Calculated properties

InGaZnO$_{4}$ (amorphous, quench rate = 270 K/ps), O atom (of a hydroxyl; neighbours Zn at 1.86 Å (which has 3 O), Zn at 1.96 Å (5 O); H at 0.983 Å; 0.98 Å from the defect) at interstitial H (charge +1; as a hydroxyl; nearest metals Zn at 2.3 Å, Zn at 2.4 Å, Ga at 2.5 Å, Ga at 2.8 Å and In at 3.2 Å), 1 eV line broadening, absolute energy scale set by the measured peak of ZnO by r2SCAN with a full core hole (remark: such values missed their lab check; a learned potential made the glass) -> O K-edge absorption threshold (taken at a cross-section of 0.25 Mb) 533.22 eV, O K-edge XAS centroid (528–548 eV) 539.55 eV, energy of the 1st of 3 peaks in the oxygen K-edge X-ray absorption spectrum 537.1 eV, photon energy of O K-edge absorption peak 2 of 3 539.9 eV, oxygen K-edge NEXAFS peak position (3rd peak out of 3) 545.1 eV